Relaxed structures from a DFT study of these cases:
- dimethylbis(methylcyclopentadienyl)hafnium adsorbed on a full inhibitor layer of butanethiol (bound by BuSH → C4H9S* + ½ H2; 6.1 per nm²) on bare W(110)
- the reaction [C4H9S]* + Hf(MeCp)2Me2 → Me* + [C4H9S]Hf(MeCp)2Me (Hf(MeCp)2Me2 = dimethylbis(methylcyclopentadienyl)hafnium) at a full inhibitor layer of butanethiol (bound by BuSH → C4H9S* + ½ H2; 6.1 per nm²) on bare W(110)
- the reaction Hf(MeCp)2Me2 → C14H19Hf* + H* (by C-H scission; Hf(MeCp)2Me2 = dimethylbis(methylcyclopentadienyl)hafnium) at a full inhibitor layer of butanethiol (bound by BuSH → C4H9S* + ½ H2; 6.1 per nm²) on bare W(110)
- the reaction Hf(MeCp)2Me2 → Hf(MeCp)Me2* + MeCp* (Hf(MeCp)2Me2 = dimethylbis(methylcyclopentadienyl)hafnium) at a full inhibitor layer of butanethiol (bound by BuSH → C4H9S* + ½ H2; 6.1 per nm²) on bare W(110)
- dimethylbis(methylcyclopentadienyl)hafnium adsorbed on a full inhibitor layer of butanethiol (bound by BuSH → C4H9S* + ½ H2; 6.1 per nm²), less one molecule per cell, on bare W(110)
- the reaction Hf(MeCp)2Me2 → C14H19Hf* + H* (by C-H scission; Hf(MeCp)2Me2 = dimethylbis(methylcyclopentadienyl)hafnium) at a full inhibitor layer of butanethiol (bound by BuSH → C4H9S* + ½ H2; 6.1 per nm²), less one molecule per cell, on bare W(110)
- the reaction [C4H9S]* + Hf(MeCp)2Me2 → Me* + [C4H9S]Hf(MeCp)2Me (Hf(MeCp)2Me2 = dimethylbis(methylcyclopentadienyl)hafnium) at a full inhibitor layer of butanethiol (bound by BuSH → C4H9S* + ½ H2; 6.1 per nm²), less one molecule per cell, on bare W(110)
- the reaction Hf(MeCp)2Me2 → Hf(MeCp)Me2* + MeCp* (Hf(MeCp)2Me2 = dimethylbis(methylcyclopentadienyl)hafnium) at a full inhibitor layer of butanethiol (bound by BuSH → C4H9S* + ½ H2; 6.1 per nm²), less one molecule per cell, on bare W(110)

They can include metastable forms and reference structures, such as a clean host or a free molecule. Learned potentials proposed many of the starting structures, and made any amorphous part.

A slab (C46H92HfS8W84), relaxed in r2SCAN+rVV10 with the first 42 atoms held:
231
Lattice="12.9382 0 0 -5.9863 11.47 0 0 0 35" pbc="T T F"
W 3.862 0.273 6
W 11.586 0.819 6
W 6.373 1.365 6
W 1.159 1.912 6
W 8.883 2.458 6
W 3.669 3.004 6
W -1.545 3.55 6
W 6.179 4.096 6
W 0.965 4.643 6
W 8.69 5.189 6
W 3.476 5.735 6
W -1.738 6.281 6
W 5.986 6.827 6
W 0.772 7.374 6
W 8.497 7.92 6
W 3.283 8.466 6
W -1.931 9.012 6
W 5.793 9.558 6
W 0.579 10.104 6
W -4.635 10.651 6
W 3.09 11.197 6
W 0 0 8.235
W 7.724 0.546 8.235
W 2.51 1.092 8.235
W 10.235 1.639 8.235
W 5.021 2.185 8.235
W -0.193 2.731 8.235
W 7.531 3.277 8.235
W 2.317 3.823 8.235
W 10.042 4.37 8.235
W 4.828 4.916 8.235
W -0.386 5.462 8.235
W 7.338 6.008 8.235
W 2.124 6.554 8.235
W -3.09 7.101 8.235
W 4.635 7.647 8.235
W -0.579 8.193 8.235
W 7.145 8.739 8.235
W 1.931 9.285 8.235
W -3.283 9.832 8.235
W 4.441 10.378 8.235
W -0.772 10.924 8.235
W 8.485 7.918 10.442
W -4.617 10.65 10.439
W 3.858 0.275 10.459
W 11.59 0.811 10.461
W 6.376 1.355 10.454
W 1.163 1.923 10.471
W 8.881 2.464 10.463
W 3.677 3.009 10.474
W -1.554 3.544 10.478
W 6.168 4.093 10.463
W 0.984 4.65 10.505
W 8.69 5.186 10.45
W 3.473 5.738 10.501
W -1.728 6.282 10.465
W 5.973 6.818 10.474
W 0.781 7.371 10.498
W 3.276 8.441 10.485
W -1.925 8.999 10.455
W 5.792 9.563 10.469
W 0.577 10.098 10.464
W 3.093 11.204 10.481
W 0 0.003 12.618
W 7.711 0.557 12.612
W 7.509 3.273 12.632
W 10.03 4.389 12.62
W 7.323 6.007 12.637
W -3.113 7.101 12.624
W -0.592 8.2 12.648
W 7.157 8.749 12.614
W -3.302 9.825 12.646
W 4.423 10.375 12.621
W -0.775 10.914 12.626
W 2.513 1.073 12.658
W 5.003 2.186 12.661
W -0.22 2.72 12.651
W 2.271 3.821 12.705
W 4.804 4.895 12.684
W -0.407 5.478 12.666
W 4.659 7.621 12.697
W 1.904 9.279 12.701
W 10.209 1.664 12.751
W 2.165 6.603 12.903
H 3.042 8.089 13.753
S 11.387 0.198 14.435
S 9.129 3.076 14.501
S -1.541 6.798 14.451
S 6.517 7.287 14.52
S 0.811 10.617 14.474
S 4.378 3.44 14.638
S -3.866 11.09 14.637
S 0.719 3.686 14.65
C 2.157 6.41 15.326
H 7.648 1.218 15.462
H 2.549 5.401 15.453
H 1.075 6.369 15.466
H 8.553 8.032 15.517
H 9.589 5.094 15.741
H -1.723 10.864 15.736
H 0.624 1.528 15.789
C 7.48 0.215 15.861
H -2.03 3.913 15.9
C 9.825 4.05 15.949
C 7.548 7.931 15.94
H -1.7 8.698 15.896
C 1.044 2.5 16.045
H 6.346 3.048 15.994
H 5.945 4.774 15.964
C -1.188 7.741 16.019
C -2.66 11.336 16.03
H 3.5 0.94 16.123
H 2.133 2.418 16.052
C 5.531 3.769 16.075
H -0.112 7.911 16.054
H 5.223 10.004 16.135
C 5.669 10.998 16.138
H 2.459 11.222 16.071
H 7.165 8.927 16.151
H 6.759 10.917 16.187
C 2.813 7.307 16.294
H 1.496 9.089 16.487
H 5.677 0.84 16.83
H 4.604 6.132 16.837
C 2.412 8.59 16.757
H 8.118 6.165 17.046
C 4.043 7.044 16.956
C 6.559 0.238 17.064
H 11.412 1.434 17.082
H -2.761 6.803 17.114
H 10.027 0.39 17.233
C 11.119 0.396 17.248
C 9.203 3.541 17.233
H 8.125 3.733 17.198
H 3.784 4.183 17.248
H -1.228 5.954 17.203
C -1.683 6.951 17.213
C 7.504 7.062 17.182
H -3.303 9.652 17.185
H 9.327 2.457 17.273
C 4.701 3.586 17.331
H 6.489 6.704 17.348
C -3.267 10.741 17.287
H 0.205 10.697 17.267
H 4.367 2.542 17.377
C 0.549 3.046 17.37
H 0.682 4.126 17.392
H -4.315 11.057 17.361
H -0.523 2.874 17.488
C 3.441 9.159 17.547
C 4.464 8.189 17.676
H 0.923 6.061 17.794
H 7.627 1.804 18.029
H 3.429 10.139 17.99
H 5.404 8.313 18.188
C 7.265 0.811 18.289
H -3.903 8.035 18.345
H 1.355 1.327 18.358
H 2.364 2.738 18.442
H 9.715 5.245 18.435
C 7.964 7.85 18.408
H 7.499 8.843 18.385
H 8.155 0.212 18.495
C 1.326 2.406 18.519
C 9.781 4.16 18.501
C -1.331 7.662 18.51
H -0.254 7.802 18.514
H -1.757 8.668 18.498
H -1.519 10.742 18.542
H 3.553 0.753 18.579
C 5.413 3.932 18.629
H 10.851 3.932 18.566
H 2.069 5.034 18.627
H 5.71 4.987 18.612
C -2.536 11.135 18.563
C 5.653 11.393 18.606
H 12.7 0.17 18.682
H 6.339 3.36 18.7
H 5.596 10.303 18.661
C 1.429 5.912 18.75
H 0.661 9.599 18.776
Hf 2.679 7.648 19.224
H 5.495 1.444 19.331
C 6.416 0.917 19.545
H 0.687 5.674 19.513
C 1.204 9.249 19.649
H 10.853 1.612 19.704
C 7.628 7.171 19.724
H 9.845 0.176 19.793
C 10.88 0.525 19.776
C 4.527 3.658 19.837
C 9.072 3.7 19.769
H 8.03 4.028 19.778
H 3.639 4.285 19.795
H -1.35 5.933 19.825
H 8.061 6.172 19.785
C -1.728 6.956 19.799
H 6.551 7.067 19.826
C -3.227 10.677 19.841
H 4.179 2.625 19.856
H 9.065 2.614 19.86
C 0.81 2.684 19.923
H -2.808 6.909 19.933
H -3.267 9.588 19.909
H -4.255 11.048 19.892
H 0.166 11.412 19.946
H -0.218 2.344 20.045
H 1.798 10.094 20.008
H 0.833 3.748 20.154
H 6.944 1.472 20.325
H 5.033 6.046 20.369
H 0.481 9.021 20.439
H 7.988 7.747 20.58
H 11.34 0.265 20.732
H 1.419 2.164 20.668
H 9.556 4.11 20.659
H -1.314 7.486 20.66
H -2.697 11.043 20.724
H 5.04 3.849 20.781
C 4.273 6.674 20.799
H 5.222 8.702 20.815
C 4.37 8.074 21.036
H 2.633 5.236 21.266
C 3.021 6.241 21.289
C 3.189 8.495 21.684
H 3.412 10.637 21.725
C 2.348 7.365 21.8
H 1.351 7.371 22.218
C 2.916 9.837 22.274
H 1.848 10.054 22.305
H 3.289 9.867 23.302

A slab (C46H92HfS8W84), relaxed in r2SCAN+rVV10 with the first 42 atoms held:
231
Lattice="12.9382 0 0 -5.9863 11.47 0 0 0 35" pbc="T T F"
W 3.862 0.273 6
W 11.586 0.819 6
W 6.373 1.365 6
W 1.159 1.912 6
W 8.883 2.458 6
W 3.669 3.004 6
W -1.545 3.55 6
W 6.179 4.096 6
W 0.965 4.643 6
W 8.69 5.189 6
W 3.476 5.735 6
W -1.738 6.281 6
W 5.986 6.827 6
W 0.772 7.374 6
W 8.497 7.92 6
W 3.283 8.466 6
W -1.931 9.012 6
W 5.793 9.558 6
W 0.579 10.104 6
W -4.635 10.651 6
W 3.09 11.197 6
W 0 0 8.235
W 7.724 0.546 8.235
W 2.51 1.092 8.235
W 10.235 1.639 8.235
W 5.021 2.185 8.235
W -0.193 2.731 8.235
W 7.531 3.277 8.235
W 2.317 3.823 8.235
W 10.042 4.37 8.235
W 4.828 4.916 8.235
W -0.386 5.462 8.235
W 7.338 6.008 8.235
W 2.124 6.554 8.235
W -3.09 7.101 8.235
W 4.635 7.647 8.235
W -0.579 8.193 8.235
W 7.145 8.739 8.235
W 1.931 9.285 8.235
W -3.283 9.832 8.235
W 4.441 10.378 8.235
W -0.772 10.924 8.235
W 3.275 8.469 10.435
W 3.859 0.273 10.458
W 11.599 0.816 10.488
W 6.378 1.353 10.456
W 1.16 1.916 10.494
W 8.876 2.467 10.462
W 3.678 3.009 10.473
W -1.565 3.54 10.485
W 6.168 4.101 10.463
W 0.961 4.62 10.468
W 8.693 5.189 10.454
W 3.467 5.735 10.485
W -1.742 6.276 10.466
W 5.979 6.832 10.471
W 0.779 7.364 10.476
W 8.484 7.92 10.456
W -1.923 8.998 10.461
W 5.797 9.565 10.489
W 0.581 10.1 10.47
W -4.618 10.643 10.455
W 3.1 11.212 10.489
W 7.719 0.537 12.623
W 2.537 1.087 12.621
W 7.516 3.263 12.62
W 10.031 4.378 12.644
W 7.327 6.017 12.643
W 2.118 6.548 12.621
W -0.596 8.188 12.631
W 4.416 10.34 12.636
W -0.764 10.904 12.644
W 5.024 2.164 12.657
W -0.191 2.783 12.676
W 4.81 4.905 12.65
W -0.412 5.475 12.655
W -3.115 7.097 12.654
W 4.621 7.645 12.7
W 7.156 8.755 12.653
W 1.926 9.265 12.689
W -3.287 9.815 12.655
W -5.961 11.451 12.723
W 10.222 1.652 12.792
W 2.306 3.823 12.764
H 2.913 7.822 13.781
S 11.291 0.18 14.443
S 6.277 7.31 14.429
S 9.06 3.043 14.503
S -1.52 6.771 14.48
S 0.845 10.585 14.48
S 4.379 3.475 14.587
S -3.984 11.137 14.586
S 1.021 3.029 14.745
H 0.727 5.33 15.427
H 4.085 0.307 15.636
H 6.397 4.327 15.655
H 8.483 0.267 15.804
H -1.514 8.787 15.789
C 7.412 0.111 15.949
H 6.904 1.076 15.859
H 10.719 4.033 15.921
H 9.223 4.987 15.908
H 0.041 7.936 15.922
C 3.045 0.389 15.965
H 2.769 1.445 16.008
C 9.632 3.978 16.013
C 5.365 4.198 15.995
C 0.743 4.382 15.971
C -1.043 7.815 15.967
H 4.917 5.183 16.142
H 8.039 9.028 16.095
C 6.379 7.687 16.244
H 1.92 6.953 16.334
H 8.481 7.35 16.308
C 5.417 11.451 16.285
H -0.241 4.213 16.418
H 5.616 8.448 16.425
H 5.951 10.507 16.412
H 2.799 4.329 16.503
H 0.216 1.168 16.621
C 7.772 8.118 16.642
H 4.39 11.322 16.639
H 11.662 2.075 16.714
H 6.074 6.768 16.747
C 12.123 1.119 16.982
C 1.837 4.335 17.019
H 9.42 2.221 17.237
H 5.87 2.464 17.169
C 5.224 3.345 17.242
H 3.431 6.721 17.196
H -2.862 10.112 17.209
C 1.1 10.866 17.244
H 4.203 2.96 17.305
C 9.182 3.29 17.285
H -1.12 6.138 17.305
C 2.346 6.787 17.327
H -2.594 7.083 17.256
C -1.502 7.164 17.256
H 1.59 9.884 17.26
H 0.022 10.671 17.284
C -3.22 11.145 17.271
H 8.092 3.354 17.367
H -4.303 11.08 17.434
H 1.768 3.39 17.567
H 2.138 7.669 17.934
C 1.801 5.522 17.978
C 7.907 8.336 18.151
H 4.489 0.427 18.332
H 0.779 5.687 18.336
H 7.136 1.229 18.369
H -4.016 8.682 18.361
H -1.405 8.966 18.426
C 7.509 0.204 18.469
H 8.603 0.282 18.489
C 3.403 0.382 18.463
C 12.095 0.931 18.499
H 3.069 1.425 18.468
H 10.921 3.73 18.454
C 9.842 3.903 18.517
C 5.531 4.131 18.512
H 6.575 4.459 18.505
H 9.72 4.989 18.493
H 4.934 5.051 18.504
C -1.048 7.933 18.493
H 0.044 7.997 18.508
H 3.745 8.727 18.508
H 7.231 9.14 18.466
H 8.205 6.244 18.615
H 6.445 11.386 18.739
H 11.058 0.995 18.849
H 2.391 5.287 18.871
H 6.563 6.815 18.918
H 1.076 1.782 19.025
H -0.228 2.963 18.997
C 7.614 7.092 18.972
H 4.613 10.25 19.103
C 4.395 9.201 19.227
C 0.02 1.931 19.256
H 5.798 2.414 19.822
C 5.238 3.352 19.787
C 9.299 3.354 19.829
H -2.633 7.248 19.811
C -1.541 7.297 19.785
H -0.051 10.94 19.768
C 1.035 11.066 19.774
C -2.928 11.202 19.796
H 9.412 2.269 19.89
H 4.175 3.102 19.855
H 8.235 3.579 19.936
H -1.161 6.276 19.887
H 1.486 10.087 19.939
H -2.554 10.177 19.852
H -4.011 11.16 19.942
H 7.842 7.247 20.029
H 3.984 6.462 20.143
H -0.105 1.819 20.335
H 1.965 8.05 20.338
C 4.908 8.498 20.311
H 7.285 0.224 20.626
H 3.49 0.288 20.632
H 9.818 3.791 20.684
H 5.504 3.933 20.672
C 4.63 7.132 20.689
H -1.201 7.858 20.657
C 5.772 9.014 21.347
H 3.626 10.99 21.314
C 1.841 7.815 21.399
H 6.15 10.024 21.384
H 1.616 6.744 21.462
H 0.952 8.348 21.758
C 5.363 6.816 21.852
C 6.067 7.98 22.259
H 5.385 5.859 22.351
C 3.511 10.692 22.361
Hf 3.656 8.451 22.574
H 2.531 11.045 22.704
H 4.264 11.238 22.942
H 6.72 8.055 23.115
H 0.399 6.638 23.513
H 1.618 5.363 23.571
C 1.216 6.225 24.105
C 2.269 7.246 24.374
H 1.128 9.153 24.414
H 4.115 6.024 24.56
C 3.642 6.993 24.605
C 2.065 8.635 24.558
C 3.29 9.228 24.938
H 0.796 5.863 25.047
C 4.272 8.216 24.962
H 3.451 10.275 25.138
H 5.311 8.344 25.223

A slab (C32H72S8W84), relaxed in r2SCAN+rVV10 with the first 42 atoms held:
196
Lattice="12.9382 0 0 -5.9863 11.47 0 0 0 27.5" pbc="T T F"
W 3.862 0.273 6
W 11.586 0.819 6
W 6.373 1.365 6
W 1.159 1.912 6
W 8.883 2.458 6
W 3.669 3.004 6
W -1.545 3.55 6
W 6.179 4.096 6
W 0.965 4.643 6
W 8.69 5.189 6
W 3.476 5.735 6
W -1.738 6.281 6
W 5.986 6.827 6
W 0.772 7.374 6
W 8.497 7.92 6
W 3.283 8.466 6
W -1.931 9.012 6
W 5.793 9.558 6
W 0.579 10.104 6
W -4.635 10.651 6
W 3.09 11.197 6
W 0 0 8.235
W 7.724 0.546 8.235
W 2.51 1.092 8.235
W 10.235 1.639 8.235
W 5.021 2.185 8.235
W -0.193 2.731 8.235
W 7.531 3.277 8.235
W 2.317 3.823 8.235
W 10.042 4.37 8.235
W 4.828 4.916 8.235
W -0.386 5.462 8.235
W 7.338 6.008 8.235
W 2.124 6.554 8.235
W -3.09 7.101 8.235
W 4.635 7.647 8.235
W -0.579 8.193 8.235
W 7.145 8.739 8.235
W 1.931 9.285 8.235
W -3.283 9.832 8.235
W 4.441 10.378 8.235
W -0.772 10.924 8.235
W 3.275 8.47 10.431
W 3.855 0.277 10.467
W 11.599 0.817 10.479
W 6.373 1.355 10.459
W 1.159 1.918 10.483
W 8.873 2.463 10.461
W 3.681 3.013 10.482
W -1.564 3.538 10.487
W 6.164 4.101 10.472
W 0.963 4.622 10.47
W 8.698 5.188 10.454
W 3.474 5.745 10.479
W -1.74 6.276 10.472
W 5.976 6.823 10.47
W 0.778 7.369 10.476
W 8.486 7.918 10.458
W -1.927 8.999 10.468
W 5.792 9.557 10.478
W 0.577 10.102 10.466
W -4.616 10.641 10.456
W 3.098 11.208 10.491
W 7.712 0.534 12.623
W 7.524 3.257 12.617
W 10.037 4.366 12.641
W 7.349 6.007 12.634
W 2.132 6.559 12.603
W -0.584 8.193 12.638
W -0.77 10.911 12.642
W 6.951 11.453 12.638
W 2.525 1.084 12.657
W 5.024 2.18 12.674
W -0.177 2.771 12.701
W 2.301 3.833 12.701
W 4.799 4.911 12.724
W -0.414 5.464 12.655
W -3.109 7.1 12.661
W 4.618 7.643 12.666
W 7.152 8.743 12.651
W 1.924 9.253 12.671
W -3.295 9.822 12.674
W 4.406 10.325 12.651
W 10.234 1.64 12.775
S 11.345 0.202 14.417
S 6.235 7.236 14.412
S 9.075 2.992 14.509
S -1.502 6.761 14.481
S 0.838 10.544 14.466
S 1.129 3.043 14.735
S 4.574 3.463 14.695
S -3.835 11.145 14.677
H 0.891 5.357 15.407
H 4.359 0.017 15.675
H 8.456 0.349 15.725
H 6.776 3.911 15.676
H 10.79 4.034 15.841
H -1.433 8.79 15.783
C 7.425 0.062 15.942
H 9.281 4.968 15.864
C -0.978 7.808 15.949
H 0.108 7.907 15.881
C 3.339 0.247 15.996
H 6.806 0.962 15.953
H 3.22 1.334 16.027
C 5.748 4.008 16.031
C 9.707 3.967 15.973
C 0.882 4.416 15.963
H 8.3 8.533 16.029
H 5.528 5.069 16.15
C 6.342 7.687 16.221
C 11.382 0.028 16.259
H 5.753 8.603 16.296
H -0.108 4.274 16.409
H 5.85 10.519 16.417
H 2.938 4.295 16.485
H 2.026 7.1 16.461
H 0.275 1.083 16.593
H 8.275 6.879 16.62
H 4.354 11.462 16.589
H 11.792 2.095 16.711
C 7.767 7.848 16.699
H 5.815 6.898 16.758
C 12.184 1.104 16.962
C 1.979 4.341 17.008
H 3.61 6.585 16.993
H 1.875 9.769 17.08
C -1.422 7.162 17.245
C 1.308 10.7 17.201
H 9.698 2.278 17.305
H 8.223 3.216 17.331
C 5.46 3.263 17.325
C 9.312 3.303 17.277
H -1.068 6.127 17.275
C 2.591 6.778 17.339
H -2.516 7.112 17.269
H -2.79 10.007 17.288
H 0.26 10.403 17.324
C -3.019 11.078 17.32
H 6.017 2.321 17.354
H 4.403 2.981 17.354
H -4.105 11.146 17.46
H 1.881 3.4 17.558
C 2.005 5.524 17.977
H 2.627 7.614 18.042
C 7.844 8.365 18.138
H 7.37 9.352 18.182
H 4.741 0.206 18.401
H 8.839 0.181 18.362
H -2.017 4.169 18.407
H 9.451 5.109 18.434
H 0.997 5.722 18.358
H -4.043 8.531 18.391
H -1.242 8.946 18.435
C 3.652 0.259 18.517
H 7.27 0.934 18.521
C 12.15 0.892 18.473
H 3.409 1.327 18.518
C 9.831 4.082 18.482
H 6.822 4.407 18.545
H 5.186 5.021 18.515
C -0.913 7.903 18.477
H 0.181 7.934 18.451
C 1.783 11.431 18.454
C 5.772 4.095 18.563
H 6.509 11.347 18.703
H 11.112 0.94 18.822
H 2.61 5.25 18.849
H 1.116 1.796 18.967
H -0.236 2.925 19.002
H 6.146 7.322 19.028
C 0.062 1.9 19.235
H 7.678 6.462 19.167
C 7.219 7.454 19.185
H 2.025 9.662 19.687
C 1.526 10.634 19.725
C 9.453 3.451 19.814
H -1.042 6.228 19.849
H -2.479 7.249 19.832
C -1.386 7.263 19.775
C -2.751 11.113 19.847
H 6.021 2.426 19.931
H 9.845 2.435 19.894
H 4.401 3.115 19.924
C 5.463 3.364 19.862
H 8.368 3.393 19.929
H -2.477 10.057 19.901
H 0.456 10.448 19.859
H -3.834 11.176 19.981
H 7.355 7.864 20.188
H -0.024 1.762 20.314
H -1.012 7.802 20.648
H 1.888 11.161 20.61
H 3.707 0.153 20.69
H 5.716 3.969 20.735
H 9.847 4.028 20.653

A slab (C46H92HfS8W84, net moment 0.8 μB), relaxed in r2SCAN+rVV10 with the first 42 atoms held:
231
Lattice="12.9382 0 0 -5.9863 11.47 0 0 0 35" pbc="T T F"
W 3.862 0.273 6
W 11.586 0.819 6
W 6.373 1.365 6
W 1.159 1.912 6
W 8.883 2.458 6
W 3.669 3.004 6
W -1.545 3.55 6
W 6.179 4.096 6
W 0.965 4.643 6
W 8.69 5.189 6
W 3.476 5.735 6
W -1.738 6.281 6
W 5.986 6.827 6
W 0.772 7.374 6
W 8.497 7.92 6
W 3.283 8.466 6
W -1.931 9.012 6
W 5.793 9.558 6
W 0.579 10.104 6
W -4.635 10.651 6
W 3.09 11.197 6
W 0 0 8.235
W 7.724 0.546 8.235
W 2.51 1.092 8.235
W 10.235 1.639 8.235
W 5.021 2.185 8.235
W -0.193 2.731 8.235
W 7.531 3.277 8.235
W 2.317 3.823 8.235
W 10.042 4.37 8.235
W 4.828 4.916 8.235
W -0.386 5.462 8.235
W 7.338 6.008 8.235
W 2.124 6.554 8.235
W -3.09 7.101 8.235
W 4.635 7.647 8.235
W -0.579 8.193 8.235
W 7.145 8.739 8.235
W 1.931 9.285 8.235
W -3.283 9.832 8.235
W 4.441 10.378 8.235
W -0.772 10.924 8.235
W 3.275 8.469 10.436
W 3.859 0.273 10.459
W 11.599 0.817 10.488
W 6.377 1.353 10.457
W 1.16 1.916 10.494
W 8.876 2.466 10.462
W 3.678 3.009 10.473
W -1.565 3.54 10.485
W 6.169 4.101 10.463
W 0.961 4.62 10.469
W 8.693 5.19 10.455
W 3.468 5.735 10.484
W -1.742 6.276 10.466
W 5.979 6.831 10.471
W 0.779 7.364 10.475
W 8.484 7.92 10.455
W -1.924 8.998 10.461
W 5.797 9.565 10.488
W 0.581 10.1 10.47
W -4.619 10.643 10.455
W 3.099 11.211 10.489
W 7.719 0.536 12.623
W 2.536 1.087 12.623
W 7.516 3.263 12.621
W 10.031 4.378 12.643
W 7.328 6.017 12.645
W 2.119 6.548 12.62
W -0.596 8.189 12.63
W 4.416 10.339 12.635
W -0.764 10.904 12.644
W 5.024 2.164 12.657
W -0.191 2.783 12.677
W 4.81 4.904 12.65
W -0.413 5.476 12.655
W -3.114 7.097 12.654
W 4.621 7.644 12.701
W 7.156 8.756 12.651
W 1.925 9.264 12.691
W -3.287 9.816 12.656
W -5.962 11.453 12.72
W 10.222 1.652 12.792
W 2.306 3.823 12.762
H 2.911 7.819 13.782
S 11.292 0.18 14.441
S 6.28 7.314 14.429
S 9.06 3.041 14.505
S -1.52 6.774 14.482
S 0.843 10.582 14.482
S 4.384 3.475 14.591
S -3.979 11.137 14.592
S 1.024 3.028 14.746
H 0.73 5.331 15.424
H 4.098 0.305 15.634
H 6.41 4.325 15.653
H 8.485 0.27 15.798
H -1.51 8.793 15.789
C 7.415 0.114 15.946
H 6.907 1.079 15.856
H 10.726 4.035 15.915
H 9.232 4.992 15.904
H 0.045 7.943 15.919
C 3.058 0.39 15.963
H 2.785 1.447 16.006
C 9.64 3.982 16.009
C 5.378 4.198 15.994
C 0.748 4.385 15.97
C -1.04 7.821 15.966
H 4.933 5.185 16.14
H 8.039 9.036 16.095
C 6.382 7.691 16.243
H 1.928 6.958 16.335
H 8.485 7.359 16.306
C 5.416 11.451 16.284
H -0.235 4.217 16.421
H 5.619 8.453 16.421
H 5.95 10.507 16.411
H 2.805 4.334 16.497
H 0.218 1.165 16.618
C 7.775 8.125 16.642
H 4.389 11.326 16.639
H 11.667 2.075 16.713
H 6.079 6.772 16.747
C 12.126 1.118 16.981
C 1.845 4.339 17.016
H 9.428 2.227 17.235
H 5.879 2.466 17.17
C 5.233 3.348 17.242
H 3.439 6.726 17.194
H -2.851 10.115 17.211
C 1.107 10.87 17.242
H 4.212 2.964 17.303
C 9.191 3.297 17.284
H -1.115 6.144 17.304
C 2.355 6.792 17.327
H -2.588 7.088 17.257
C -1.496 7.17 17.256
H 1.595 9.888 17.255
H 0.028 10.674 17.284
C -3.207 11.149 17.271
H 8.101 3.361 17.367
H -4.291 11.085 17.432
H 1.778 3.394 17.564
H 2.143 7.674 17.933
C 1.81 5.526 17.977
C 7.912 8.341 18.15
H 4.5 0.431 18.335
H 0.788 5.69 18.335
H 7.141 1.23 18.37
H -4.011 8.69 18.36
H -1.398 8.971 18.428
C 7.516 0.206 18.468
H 8.609 0.289 18.486
C 3.413 0.386 18.464
C 12.099 0.93 18.498
H 3.079 1.429 18.469
H 10.931 3.737 18.451
C 9.852 3.909 18.515
C 5.539 4.134 18.513
H 6.584 4.461 18.506
H 9.73 4.995 18.492
H 4.942 5.054 18.502
C -1.041 7.937 18.494
H 0.051 8.001 18.507
H 3.751 8.724 18.537
H 7.239 9.148 18.467
H 8.216 6.251 18.612
H 6.451 11.385 18.738
H 11.062 0.996 18.849
H 2.401 5.287 18.87
H 6.574 6.813 18.916
H 1.081 1.779 19.021
H -0.221 2.961 18.994
C 7.623 7.097 18.972
H 4.614 10.249 19.135
C 0.026 1.929 19.254
C 4.395 9.2 19.258
H 5.803 2.415 19.822
C 5.245 3.355 19.787
C 9.31 3.36 19.827
H -2.625 7.251 19.811
C -1.534 7.3 19.786
H -0.043 10.941 19.767
C 1.043 11.067 19.773
C -2.919 11.206 19.797
H 9.423 2.274 19.887
H 4.182 3.106 19.855
H 8.245 3.583 19.934
H -1.153 6.279 19.886
H 1.49 10.086 19.938
H -2.546 10.18 19.853
H -4.002 11.165 19.942
H 7.853 7.25 20.028
H 3.999 6.458 20.158
H -0.097 1.819 20.333
C 4.919 8.487 20.349
H 1.964 8.046 20.354
H 7.294 0.224 20.627
H 3.498 0.291 20.634
H 9.829 3.796 20.683
H 5.512 3.934 20.673
C 4.646 7.123 20.708
H -1.194 7.861 20.658
H 3.622 10.988 21.327
C 1.85 7.812 21.417
C 5.788 9.001 21.369
H 6.165 10.012 21.404
H 1.629 6.741 21.478
H 0.96 8.342 21.779
C 5.366 6.808 21.877
C 6.073 7.971 22.287
H 5.385 5.851 22.374
C 3.514 10.684 22.373
Hf 3.658 8.447 22.596
H 2.535 11.037 22.722
H 4.27 11.23 22.95
H 6.724 8.045 23.144
H 0.405 6.633 23.534
H 1.625 5.358 23.59
C 1.222 6.22 24.125
C 2.276 7.241 24.395
H 1.133 9.147 24.436
H 4.123 6.02 24.578
C 3.649 6.99 24.624
C 2.071 8.63 24.578
C 4.279 8.213 24.98
C 3.295 9.224 24.958
H 0.802 5.857 25.067
H 5.318 8.341 25.241
H 3.456 10.271 25.159
